DFT results

At the PBEsol+SOC level, MoPd6Zn in P4/mmm shows a density of states within about 0.2 eV of the Fermi level of 0.564 states/eV per atom.
According to PBEsol, Ga2Al5P4As3 in R3m has a lowest optical phonon at the zone centre (negative if imaginary) of 42.75 cm⁻¹, a mean lattice thermal conductivity at 300 K of 28.85 W/(m K), a lattice thermal conductivity across the c axis at 300 K of 34.58 W/(m K), a lattice thermal conductivity along the c axis at 300 K of 17.40 W/(m K) and a mean lattice thermal conductivity at 300 K with a single isotope of each element of 29.13 W/(m K).